trigonal PbYInCl6 in P-31c
functional: r²SCAN shifted to the HSE06 gap + spin-orbit coupling
refractive index perpendicular to the c axis at 589 nm: 2.01
refractive index at 589 nm for light polarized along c: 1.95

monoclinic UGeI6 in C2/m
functional: r²SCAN+rVV10 shifted to the HSE06 gap
nb(589 nm): 2.36
n (λ = 589 nm, E at 49° to c): 2.55
refractive index at 589 nm for light polarized at 31° to a: 2.68

hexagonal Ce3MgAlS7 in P63
functional: r²SCAN shifted to the HSE06 gap
refractive index perpendicular to the c axis at 589 nm: 2.30
refractive index at 589 nm for light polarized along c: 2.26

rhombohedral CaEu2V2O8 in R-3m
functional: r²SCAN shifted to the HSE06 gap
refractive index perpendicular to the c axis at 589 nm: 2.30
refractive index at 589 nm for light polarized along c: 3.19

rhombohedral Ag4PbP10 in R3m
functional: r²SCAN shifted to the HSE06 gap
refractive index perpendicular to the c axis at 589 nm: 4.41
refractive index at 589 nm for light polarized along c: 4.09

RbBiBe2Cl8 in R-3
functional: r²SCAN shifted to the HSE06 gap + spin-orbit coupling
refractive index perpendicular to the c axis at 589 nm: 1.97
refractive index at 589 nm for light polarized along c: 2.00

monoclinic CsHgBr2F in P21/m
functional: r²SCAN+rVV10 shifted to the HSE06 gap
n (λ = 589 nm, E at 37° to c): 1.84
refractive index at 589 nm for light polarized at 51° to a: 1.98
nb(589 nm): 1.98

WMo2Se6 in P-6m2
functional: r²SCAN+rVV10 shifted to the HSE06 gap
refractive index perpendicular to the c axis at 589 nm: 4.63
refractive index at 589 nm for light polarized along c: 3.25

tetragonal Ti3Pt4Bi2Sb2 in I-42m
functional: r²SCAN shifted to the HSE06 gap
refractive index perpendicular to the c axis at 589 nm: 6.39
refractive index at 589 nm for light polarized along c: 5.74

tetragonal Tl2NbCl6 in I4/mmm
functional: r²SCAN+rVV10 shifted to the HSE06 gap
refractive index perpendicular to the c axis at 589 nm: 2.09
refractive index at 589 nm for light polarized along c: 2.19

orthorhombic La2AgGaTe5 in Cmc21
functional: r²SCAN+rVV10 shifted to the HSE06 gap
RI at 589 nm (along a): 3.94
nb(589 nm): 3.77
refractive index at 589 nm for light polarized along c: 3.86

monoclinic BaPoO3 in P21/m
functional: r²SCAN shifted to the HSE06 gap
index of refraction at 589 nm almost perpendicular to the ab-plane: 2.04
nb(589 nm): 2.19
refractive index at 589 nm for light polarized at 3° to a: 2.49